## MgS (magnesium sulfide) (space group P6<sub>3</sub>mc, No. 186)
HSE06@PBE results
theoretical VBM–CBM gap: 4.49 eV

## AlBSb<sub>2</sub> (space group Pmma, No. 51)
rev-vdW-DF2 results
cell parameter a: 7.046 Å
cell length b: 4.031 Å
c-axis lattice parameter: 7.272 Å
D<sub>calc</sub>: 4.524 g cm⁻³
avg. NN distance r<sub>NN</sub>: 2.273 Å
shortest bond length from Sb to its first coordination sphere: 2.159 Å

## Ti<sub>5</sub>Nb<sub>2</sub>N<sub>7</sub> (space group C2/m, No. 12), C2/m order with 48% unlike pairs
MS2 results
theoretical VBM–CBM gap: 0.00 eV

## cubic trivanadium silicide, +1% biaxial strain in the (111) plane, other dimensions held
PET-MAD-S 1.6 (machine-learned potential) results
remark: without LO-TO splitting
top zone-centre optical mode: 351 cm^-1

## ZrWO<sub>4</sub> (space group Pc, No. 7)
DFT (PBE) results
D<sub>calc</sub>: 8.305 g cm⁻³
avg. NN distance r<sub>NN</sub>: 2.060 Å
cell parameter a: 5.091 Å
cell length b: 5.074 Å
c-axis lattice parameter: 5.374 Å
lattice parameter β (conventional cell): 102.4 degrees

## Ca<sub>2</sub>ZrTiO<sub>6</sub> (space group R3m, No. 160)
DFT (PBE) results
hole conductivity effective mass (directional harmonic mean): 1.431 m0

## NaLaPd<sub>10</sub> (space group P6/mmm, No. 191)
DFT (PBE) results
DOS near E<sub>F</sub> (about ±0.4 eV): 0.833 states/eV per atom

## Fe<sub>2</sub>Co<sub>21</sub>B<sub>6</sub> (space group Fm-3m, No. 225)
DFT (PBE) results
formation enthalpy: -0.17 eV per atom